Computed values

BiPO4 (Cmcm), (001) surface, 7.2 Å film | PET-MAD-S 1.6 (machine-learned potential) | γ_surf 0.38 J/m2
zinc-blende AlAs (F-43m), (110) surface, 18.1 Å film | MACE-MPA-0 (machine-learned potential) | γ_surf 0.65 J/m2
tetragonal SnP (100) surface, 7.7 Å film | PET-OMAD-S (machine-learned potential) | γ_surf 0.75 J/m2
AgTe2Se (100) surface (I4/mmm), 11.7 Å film | GGA-PBE | γ_surf 0.27 J/m2
Cu2ScPS2 (100) surface (I4/mmm), 5.5 Å film | PET-OMat-S (machine-learned potential) | γ_surf 0.56 J/m2
InAgHf4 (100) surface (C2/m), 11.6 Å film | rSCAN (remark: doubtful: it includes the strain energy of another functional's geometry) | γ_surf 2.81 J/m2
TiSi2O6 (001) surface (C2/c), 5.0 Å film | GGA-PBE | γ_surf 1.75 J/m2
ZnMn (110) surface (Pm-3m), 10.4 Å film | GGA-PBE (remark: doubtful: it includes the strain energy of another functional's geometry) | γ_surf 1.53 J/m2
Cd2SSe (11-20) surface (R-3m), 6.0 Å film | GGA-PBE | γ_surf 0.61 J/m2
SnSi2C3 (100) surface (Imm2), 8.1 Å film | GGA-PBE | γ_surf 2.31 J/m2
KO3Cl phase II (R3m), (11-20) surface, 11.4 Å film | LAK (remark: doubtful: it includes the strain energy of another functional's geometry) | γ_surf 0.24 J/m2
L10 FeNi (110) surface, 3.6 Å film | GGA-PBEsol (remark: doubtful: it includes the strain energy of another functional's geometry) | γ_surf 2.69 J/m2
cubic Na3SbSe4 (001) surface, 18.5 Å film | GGA-PBEsol | γ_surf 0.25 J/m2
In3Ga2P4As (R3m), (11-20) surface, 8.2 Å film | SevenNet-l3i5 (machine-learned potential) | γ_surf 0.56 J/m2
Al2NiNb (100) surface (I-4m2), 7.6 Å film | PET-OMat-S (machine-learned potential) | γ_surf 1.72 J/m2
CoFeBeSi (110) surface (F-43m), 3.8 Å film | GGA-PBE (remark: doubtful: it includes the strain energy of another functional's geometry) | γ_surf 2.92 J/m2